Calculated properties

Formula; Symmetry; System; Theory; Mean strain normal to the load axis [%]
LaZn3Al; I4mm; +0.8% uniaxial strain along [110]; DFT-r2SCAN; -0.230
Ti-Ni-Zn-Al compound Ti2Ni4ZnAl; P-3m1, #164; -3.6% uniaxial strain along [1-100]; DFT-r2SCAN; 1.254
Pd-Au-Ag-Sn compound Pd2AuAgSn4; P-3m1, #164; +0.5% uniaxial strain along [0001]; DFT-r2SCAN; -0.169
tistarite (titanium(III) oxide); -; -1.5% uniaxial strain along [1-100]; DFT-r2SCAN; 0.506
MnGa2Se4; I-4; +0.5% uniaxial strain along [001]; DFT-HSE06; -0.193
tetragonal perovskite strontium stannate; -; -2.4% uniaxial strain along [110]; DFT-HSE06; 0.584
iridium aluminum oxide (IrAlO4); I41md, #109; -1% uniaxial strain along [110]; DFT-r2SCAN; 0.376
bismuth vanadium chloride (BiVCl6); R-3, #148; +1% uniaxial strain along [0001]; DFT-r2SCAN; -0.347
In5AlN4P2; P3m1; +1% uniaxial strain along [11-20]; DFT-r2SCAN; -0.315
Pt3In2; P63/mmc; -3% uniaxial strain along [1-100]; DFT-r2SCAN; 1.027
ordered Na0.5Li0.5BC; P-6m2, #187; +2% uniaxial strain along [0001]; DFT-r2SCAN; -0.002
ZrNb2Mn; P4/mmm; +3% uniaxial strain along [110]; DFT-r2SCAN; -1.326
barium lanthanum magnesium sulfide (BaLa2MgS5); I4/mcm, #140; -1% uniaxial strain along [110]; DFT-r2SCAN; 0.248
ordered Ba0.5Ca1.5Rh3Cu; R3m, #160; -1.2% uniaxial strain along [0001]; DFT-r2SCAN; 0.312
hexagonal FeGe; P6/mmm; +1.6% uniaxial strain along [11-20]; DFT-PBEsol; -0.494
HfO2; P42/nmc; -0.8% uniaxial strain along [110]; DFT-HSE06; 0.160